r2SCAN+rVV10 run on Sr2MnO3 (Immm), [010] axis strained uniaxially by -1% finished: net magnetic moment μ = 0.58 μ_B/atom
HSE06 run on CaCuSn (P4/nmm) (remark: without LO-TO splitting) finished: maximum zone-center phonon frequency (no LO-TO splitting) = 191 cm⁻¹
r²SCAN run on AgCuCdSnTe4 (I-4) finished: density ρ = 5.919 g/cm³, mean nearest-neighbor separation = 2.663 Å, length of lattice vector a = 6.391 Å, c-axis lattice parameter = 12.54 Å, Cd-site bond length averaged over the 4 nearest neighbours = 2.857 Å
r²SCAN run on MgTi2Sn (P4/mmm) finished: (ρλ)_ab = 10.04 10⁻¹⁶ Ω m², c-axis resistivity–mean free path product = 13.39 10⁻¹⁶ Ω m²
MEAM (force field) run on rocksalt TiC, +1.5% [110] uniaxial strain, lateral dimensions fixed (remark: without LO-TO splitting) finished: maximum zone-center phonon frequency (no LO-TO splitting) = 708 cm⁻¹
LAK run on ordered Sn0.125Si0.875 (Pmm2), at 0.5 GPa finished: calculated Eg^dir = 0.903 eV
r²SCAN run on Mg2Pd2Al (Immm) finished: longest center-to-vertex distance in the Al coordination polyhedron = 2.463 Å
r²SCAN run on MgCd2S2Se (I-4m2), biaxially strained by +2.4% in the (001) plane finished: calculated Eg^dir = 1.898 eV
optPBE-vdW run on Cu2CdGeSe2Te2 (Fmm2) finished: volume = 27.2 A^3/atom
r²SCAN run on Zr2TiAu (P4/mmm), biaxially strained by -0.8% in the (100) plane finished: wavenumber of the lowest-lying optical phonon at the Brillouin zone centre (negative if imaginary) = 89.43 cm⁻¹
PBEsol run on TiNbRu4Al2 (P4/mmm) finished: density of states N(E) averaged over approximately EF ± 0.2 eV = 0.622 states/eV per atom, shear modulus (VRH average) = 110.3 GPa, Young's modulus E in the Hill approximation = 286.5 GPa, single-crystal elastic constant C11 = 383.3 GPa, single-crystal elastic constant C12 = 165.3 GPa, single-crystal elastic constant C13 = 164.9 GPa
PBEsol run on ScCuOS (P4/nmm), at 5 GPa finished: volume = 12.6 A^3/atom
PBEsol run on TiW2RuN2 (Imm2) finished: volume = 11.6 A^3/atom
PBEsol run on AgCu2VSe4 (P-42m) finished: electron band mass = 1.62 m_e
LDA run on Ba4N2HBr (R-3m) (remark: doubtful: it includes the strain energy of another functional's geometry) finished: ΔHf = -1.12 eV per atom
BEEF-vdW run on TlAu2Sb (R-3m) finished: ΔHf = 0.00 eV per atom